Computed values

HSEsol predicts that phosphorus replacing silicon (site 4 of 4) in TiSi4C5 in #8 (substitution level 1/12) has a calculated largest energy gap near the Fermi level of 2.076 eV and a calculated energy gap between occupied and unoccupied states of 0.000 eV.
HSEsol predicts that a 2D form of Na2ZrCl6 in #148 (4 layers thick) has a calculated smallest direct gap of 4.973 eV.
BEEF-vdW predicts that Sc12Ir2TeSe3 in P-6 has a formation energy of -0.88 eV per atom.
r2SCAN meta-GGA predicts that SrAg2GaS4 in #121 has a formation energy of -0.97 eV per atom.
r2SCAN+SOC gives BaPtCu in #187 a DOS near EF (about ±0.4 eV) of 0.428 states/eV per atom.
PET-OMat-S (machine-learned potential) predicts that a neutral Ag vacancy in Pd6NiAg in P4/mmm (32-atom cell, from the pure elements) has an E_form of 1.37 eV.
PET-OMat-S (machine-learned potential) gives Ba5Zn4Cd2 in #38 a volume of 33.9 Å3/atom.
GGA-PBEsol gives tin replacing silicon (next to 1 Mo, 5 Pt and 2 Si) in MoPt2Si3 in #26 (substitution level 1/12) a ΔE_sub of 1.08 eV.
r2SCAN meta-GGA predicts that Ta substituting for Pd in B2 PdCu in Pm-3m (1 in 16) (remark: doubtful: the average over energy may be far from the value at the Fermi level itself, and can even change the other way) has a DOS near EF (about ±0.4 eV) of 0.414 states/eV per atom.
MACE-MPA-0 (machine-learned potential) predicts that Ta4WMo5 in P4/mmm has a Voigt–Reuss–Hill shear modulus of 94.15 GPa, a Young's modulus (Voigt–Reuss–Hill average) of 254.9 GPa, a C11 of 501.3 GPa, a C12 of 184.2 GPa, a C13 of 185.1 GPa and a C33 of 500.3 GPa.
HSE06 hybrid DFT predicts that hafnium replacing indium in InS in #58 (substitution level 1/16) (remark: doubtful: it relaxed to a cell whose proportions differ from the given one's by over 8%) has a calculated largest energy gap near the Fermi level of 1.398 eV and a calculated energy gap between occupied and unoccupied states of 0.000 eV. As measured, undoped InS (orthorhombic, Pnnm) has a band gap of 1.9 eV.
GGA-PBEsol predicts that the (100) surface of Ir4Ni5 in I4/mmm (7.8 Å film) has a net magnetization of 0.26 μB/atom.
HSE06 hybrid DFT predicts that a Ba2Cu2BiS5(010) slab in #12 (thickness t = 4.0 Å) has a DOS near EF (about ±0.2 eV) of 0.434 states/eV per atom.
HSE06 hybrid DFT gives a Zr3NO(0001) slab in #148 (thickness t = 5.2 Å) a calculated energy gap of 0.00 eV.
evGW@r2SCAN gives the neutral hydrogen interstitial in TlGeSbBr6 in #149 (27-atom simulation cell) a calculated largest energy gap near the Fermi level of 3.578 eV and a calculated energy gap between occupied and unoccupied states of 3.578 eV.
SCAN+rVV10 predicts that NdTeCl in #129 has a volume of 26.9 Å3/atom.
HSE06 hybrid DFT predicts that the neutral oxygen interstitial in ScNbCo4 in #216 (24-atom simulation cell) has a DOS near EF (about ±0.4 eV) of 0.712 states/eV per atom.
HSE06 hybrid DFT predicts that a neutral Ag-on-Cd antisite in KAgCdS2 in P2/c (30-atom cell, from the pure elements) (remark: doubtful: it includes the strain energy of another functional's geometry) has an E_form of 1.88 eV.
rev-vdW-DF2 gives a Ca2HgSn(110) slab in #225 (thickness t = 10.7 Å) a calculated energy gap of 0.00 eV.
HSE06 hybrid DFT gives the (110) surface of RuPdGa2 in Fm-3m (4.3 Å film) a DOS near EF (about ±0.2 eV) of 0.408 states/eV per atom.
HSE06 hybrid DFT gives Ge5S2Se2Te in #160 a volume of 23.1 Å3/atom.
GGA-PBEsol predicts that a Fe2AlB2(100) slab in #127 (thickness t = 8.3 Å) has a specific surface energy of 2.78 J m⁻².
r2SCAN meta-GGA predicts that a Mg4ScSe5(100) slab in #139 (thickness t = 3.8 Å) has a calculated energy gap of 0.00 eV.
r2SCAN meta-GGA gives CrWMn2Rh12 in #139 a net magnetization of 0.55 μB/atom.